DFT results

* Hf3TaC2N2 (Cmmm): mBEEF average DOS within approximately ±0.2 eV of the Fermi level 0.270 states/eV per atom